{"compound": "ZrSSe", "space_group": "Pmn21", "system": "sheet, 2 layers", "method": "r2SCAN+D3(BJ)", "electron effective mass m* [m0]": 0.71}
{"compound": "ordered Cs0.5Rb0.5Se3", "space_group": "P1", "method": "DFT (PBEsol)", "remark": "doubtful: it relaxed to a cell whose proportions differ from the given one's by over 8%", "electron effective mass m* [m0]": 0.81}
{"compound": "Al3InAs2Sb2", "space_group": "R3m", "method": "DFT (PBEsol)", "electron effective mass m* [m0]": 0.07}
{"compound": "PtSn4S3Se7", "space_group": "Cm", "system": "two-dimensional crystal, 1 ML", "method": "HSE06 hybrid DFT", "remark": "doubtful", "electron effective mass m* [m0]": 0.42}
{"compound": "BeSrAsH", "space_group": "P3m1", "method": "HSE06 hybrid DFT", "electron effective mass m* [m0]": 0.54}
{"compound": "AlGa2InAs4", "space_group": "C2", "method": "HSE06 hybrid DFT", "electron effective mass m* [m0]": 0.07}
{"compound": "Pt2RbS3", "space_group": "R-3m", "method": "HSE06 hybrid DFT", "electron effective mass m* [m0]": 0.50}
{"compound": "Mg6Te5Se", "space_group": "C2/m", "method": "HSE06 hybrid DFT", "remark": "doubtful", "electron effective mass m* [m0]": 0.23}
{"compound": "Li2SrCaMg2Si2N6", "space_group": "C2", "method": "r2SCAN meta-GGA", "electron effective mass m* [m0]": 0.99}
{"compound": "PbO (lead(II) oxide)", "space_group": "P63mc", "system": "two-dimensional crystal, number of layers: 2", "method": "TASK", "electron effective mass m* [m0]": 0.60}
{"compound": "HgBeS2", "space_group": "R3m", "method": "r2SCAN meta-GGA", "electron effective mass m* [m0]": 0.17}
{"compound": "ordered In0.75Ga0.25Se", "space_group": "Cm", "system": "two-dimensional crystal, 1 ML", "method": "DFT-LDA", "electron effective mass m* [m0]": 0.16}
{"compound": "SrAl2Ge2O8", "space_group": "P-3", "method": "rev-vdW-DF2", "electron effective mass m* [m0]": 0.44}
{"compound": "HgCs2ClBr3", "space_group": "Immm", "method": "DFT-LDA", "electron effective mass m* [m0]": 0.56}
{"compound": "Zr2Br3ClI4", "space_group": "P1", "method": "rev-vdW-DF2", "remark": "doubtful", "electron effective mass m* [m0]": 2.30}
{"compound": "Zn4MgSe4Te", "space_group": "Cm", "method": "r2SCAN+D3(BJ)", "electron effective mass m* [m0]": 0.14}
{"compound": "HgSn2Pb2S5", "space_group": "Cm", "method": "DFT-LDA", "electron effective mass m* [m0]": 0.29}
{"compound": "Cd2ZnLi3Rb3S6", "space_group": "F222", "method": "r2SCAN meta-GGA", "electron effective mass m* [m0]": 0.27}
{"compound": "Bi3As5Se12", "space_group": "Pm", "method": "r2SCAN meta-GGA", "electron effective mass m* [m0]": 0.31}
{"compound": "AsSeCl", "space_group": "P3m1", "system": "two-dimensional crystal, number of layers: 2", "method": "DFT-LDA", "electron effective mass m* [m0]": 0.26}
{"compound": "YAlO3 (yttrium orthoaluminate)", "space_group": "Pmc21", "method": "r2SCAN meta-GGA", "remark": "doubtful", "electron effective mass m* [m0]": 0.89}
{"compound": "GaAuSe2", "space_group": "Pna21", "method": "DFT (PBEsol)", "electron effective mass m* [m0]": 0.24}
{"compound": "ordered GaSe0.5S0.5", "system": "two-dimensional crystal", "method": "r2SCAN meta-GGA", "remark": "doubtful: the result may have an error that comes from the set-up or the analysis", "electron effective mass m* [m0]": 0.31}
{"compound": "Bi2Au2AgK2Fr", "space_group": "C2/m", "method": "GAM", "electron effective mass m* [m0]": 0.15}